DFT results

We ran HSE06@PBE on a sheet of GaB3N3As (Cm) (1 layer) (remark: doubtful) and found that its electron affinity is 2.46 eV.
When a (100) slab of Cu₃KS₂ (C2/m, monoclinic) (13.2-Å-thick slab) is calculated with GGA-PBEsol, the electron affinity is 3.17 eV.
We ran PBE0@PBE on a (110) slab of cubic tricesium hexafluoroaluminate (9.8-Å-thick slab) and found that its electron affinity is 1.18 eV.
We ran GGA-PBEsol on a (010) slab of HfZrO₄ (HZO) (P2₁/m, monoclinic) (7.1-Å-thick slab) and found that its electron affinity is 2.36 eV.
When an isolated sheet of TaIrTe₄ (tantalum iridium telluride) is calculated with HSE06 hybrid DFT, the electron affinity is 4.46 eV.
We ran rVV10 on an isolated sheet of BiSbSe₂Te (R3m, rhombohedral) (1 layer thick) and found that its electron affinity is 5.02 eV.
Experiment gives SnO2 (P42/mnm) an electron affinity of 4.8 eV. We ran GGA-PBE on a (0001) slab of SnO₂ (stannic oxide) (P3₂21, trigonal) (10.4-Å-thick slab) and found that its electron affinity is 5.33 eV.
In the lab, CsI (Pm-3m) shows an electron affinity of 0.1 eV. When a (110) slab of CsCl-type cesium iodide (15.9-Å-thick slab) is calculated with r2SCAN meta-GGA, the electron affinity is 0.96 eV.
When the (010) surface of Ga3P2As (Imm2) (5.9 Å film) is calculated with GGA-PBE, the electron affinity is 4.83 eV.
We ran DFT-LDA on a slab model of the (001) surface of YN (yttrium mononitride) (thickness of about 15 Å, with substitution of the outermost Y by Sc) and found that its electron affinity is 4.57 eV.
When a (11-20) slab of CdMgTe₂ (R3m, rhombohedral) (9.3-Å-thick slab) is calculated with GGA-PBEsol, the electron affinity is 3.60 eV.
Experimentally, MoS2 (P63/mmc) has an electron affinity of 4 eV. When an isolated sheet of rhombohedral molybdenum(IV) sulfide (2-layer stack) is calculated with r2SCAN meta-GGA (remark: doubtful), the electron affinity is 4.27 eV.
We ran PBE+D3 on an isolated sheet of Bi₂SSeTe (R3m, rhombohedral) (1 layer thick) (remark: doubtful) and found that its electron affinity is 4.93 eV.
When a (010) slab of O₄SiSn (Cmmm, orthorhombic) (9.7-Å-thick slab) is calculated with GGA-PBEsol, the electron affinity is 5.71 eV.
When a (11-20) slab of GaInSb₂ (P3m1, trigonal) (6.7-Å-thick slab) is calculated with GGA-PBE, the electron affinity is 4.21 eV.
When a sheet of BiSbSe3 (R3m) (1 layer) is calculated with r2SCAN meta-GGA (remark: doubtful), the electron affinity is 4.82 eV.
In experiments on SnS2 (P-3m1), the electron affinity is 4.2 eV. We ran HSE06 hybrid DFT on an isolated sheet of 2H-tin(IV) sulfide (2-layer stack) and found that its electron affinity is 4.94 eV.
We ran HSE06@PBE on a (010) slab of AlAsIn₂Sb₂ (Imm2, orthorhombic) (6.6-Å-thick slab) and found that its electron affinity is 4.27 eV.
We ran DFT-LDA on a (10-10) slab of C₂SiZr (P6₃mc, hexagonal) (11.4-Å-thick slab) and found that its electron affinity is 3.28 eV.
When an isolated sheet of BiS₃Sb₃Te₃ is calculated with PBEsol+D3 (remark: doubtful), the electron affinity is 4.32 eV.
We ran GGA-PBE on a (010) slab of Pb₅SSe₂Te₂ (R3m, rhombohedral) (8.8-Å-thick slab) and found that its electron affinity is 3.69 eV.
When a (0001) slab of magnesium metagermanate ilmenite (9.2-Å-thick slab) is calculated with GGA-PBEsol, the electron affinity is 2.01 eV.
Experimentally, ZrO2 (phase not stated) has an electron affinity of 2.5 eV. When a (100) slab of ZrO₂ (zirconium oxide) (P4₂/nmc, tetragonal) (9.1-Å-thick slab) is calculated with GGA-PBE, the electron affinity is 2.18 eV.
We ran GGA-PBEsol on an isolated sheet of HfSSe (remark: doubtful) and found that its electron affinity is 5.74 eV.
We ran GGA-PBEsol on a (11-20) slab of AsCd₂Cl (P3m1, trigonal) (8.8-Å-thick slab) and found that its electron affinity is 4.50 eV.
When a (11-20) slab of AsIn₂Sb (P3m1, trigonal) (6.8-Å-thick slab) is calculated with DFT-LDA, the electron affinity is 4.51 eV.
When an isolated sheet of In₂SeTe (P3m1, trigonal) (3-layer stack) is calculated with DFT-LDA (remark: doubtful), the electron affinity is 5.07 eV.
When an isolated sheet of Bi₂GeSe₂Te₂ (R3m, rhombohedral) (1 layer thick) is calculated with rev-vdW-DF2 (remark: doubtful), the electron affinity is 4.72 eV.
When a (11-20) slab of CdPbSSe (R3m, rhombohedral) (8.5-Å-thick slab) is calculated with GGA-PBE, the electron affinity is 3.55 eV.
When a (100) slab of Ga₂InN₃ (Cmc2₁, orthorhombic) (5.0-Å-thick slab) is calculated with GGA-PBEsol, the electron affinity is 4.82 eV.
We ran DFT-LDA on a V_{Se}× center (site 4 of 4) in a sheet of GeSb₂Se₄ (28-atom simulation cell) (remark: doubtful) and found that its electron affinity is 4.72 eV.
We ran PBE0 on an isolated sheet of BiSbSe₄Sn (R3m, rhombohedral) (2-layer stack) (remark: doubtful) and found that its electron affinity is 4.71 eV.